Calculated properties

Compound  System  Functional  Remark  Result
Ru(C6H6) + GeH4 → RuH(C6H6)(GeH3) (gas phase, oxidative addition)  -  ωB97X-D3(BJ)  -  second reactant's reacting Ge–H bond length 1.53 Å; Mayer bond order (MBO) of the reactive Ge–H bond in the second reactant 0.96; charge on the germanium centre in the second reactant by Hirshfeld partitioning 0.24 e
the gas-phase oxidative addition Ru(chd)(CO)2 + GeH4 → RuH(GeH3)(chd)(CO)2  chd: 1,3-cyclohexadiene  ωB97X-D3(BJ)  a species has a lower, rearranged form  separation in the product of the germanium and hydrogen atoms whose bond was cleaved 2.06 Å; product Mayer bond order for the broken germanium–hydrogen bond 0.22; Ru–Ge internuclear separation for the product's new bond 2.48 Å; Mayer bond order of the new Ru-Ge bond in the product 0.72; Ru–H internuclear separation for the product's new bond 1.63 Å; Mayer bond order of the new Ru-H bond in the product 0.65
second transition state in the aqueous oxidation of the Ge-H bond of Ge(SiH3)(OH)2-H (a cluster model of SiGe) by H2O2  3 further explicit waters, etchant at 1 mol/L, multistep oxidation; at this point: H-O forms, Ge-H breaks and O-O breaks  B3LYP-D4/C-PCM  -  Ge(central)–H(leaving) bond length 1.614 Å; absolute value of the imaginary frequency 699 1/cm
the gas-phase ligand exchange GeH2Cl2 + AlH3 → GeH3Cl + AlH2Cl  -  ωB97X-D3(BJ)  -  Ge-H distance (new bond, first product) 1.53 Å; Mayer bond order (MBO) of the newly formed Ge–H bond in the first product 0.95; charge on Ge in the first product from Hirshfeld population analysis 0.33 e; length of the newly formed Al–Cl bond in the second product 2.10 Å; second-product Mayer bond order for the newly created Al–Cl bond 1.18; Hirshfeld charge of the aluminum atom in the second product 0.52 e
initial complex of GeH(CH3)3 with Al(CH3)3 on the gas-phase ligand-exchange pathway to Ge(CH3)4 + AlH(CH3)2  singlet spin state  ωB97X-D3(BJ)  -  d(Ge–H) for the bond broken by the reaction 1.57 Å; Ge-H Mayer bond order (bond broken by the reaction) 0.73; d(Al–C) for the bond broken by the reaction 1.97 Å; Al-C Mayer bond order (bond broken by the reaction) 1.03; Ge–C distance (bond formed in the reaction) 3.62 Å; Ge–C Mayer BO (bond made in the reaction) 0.00
RhCl(CO)2 + GeH4 → RhH(GeH3)Cl(CO)2 (gas phase, oxidative addition)  -  ωB97X-D3(BJ)  -  separation in the product of the germanium and hydrogen atoms whose bond was cleaved 2.12 Å; product Mayer bond order for the broken germanium–hydrogen bond 0.16; Rh–Ge internuclear separation for the product's new bond 2.40 Å; Mayer bond order of the new Rh-Ge bond in the product 0.86; Rh–H internuclear separation for the product's new bond 1.56 Å; Mayer bond order of the new Rh-H bond in the product 0.78
the transition state in the aqueous cleavage of the Ge-H bond of GeH2(SiH3)-H (a cluster model of SiGe) by HF2⁻ with NH4⁺  3 further explicit waters, etchant at 1 mol/L, its parts already together, direct path with no adduct; at this point: Ge-F forms, Ge-H breaks and H transfer  B3LYP-D4/C-PCM  -  Ge(central)–H(leaving) bond length 1.927 Å; absolute value of the imaginary frequency 543 1/cm; forming Ge–F bond distance 1.985 Å; attack angle relative to the bond to the leaving group 178 degrees
the transition state in the aqueous oxidation of the Ge-H bond of GeH2(GeH3)-H (a cluster model of germanium) by peracetic acid with HF  3 further explicit waters, etchant at 1 mol/L, its parts already together, one-step oxidation; at this point: Ge-O forms, H-O forms, Ge-H breaks, O-O breaks and 2 H transfers  B3LYP-D4/C-PCM  -  Ge(central)–H(leaving) bond length 1.635 Å; absolute value of the imaginary frequency 806 1/cm; forming Ge–O bond distance 2.977 Å; attack angle relative to the bond to the leaving group 11 degrees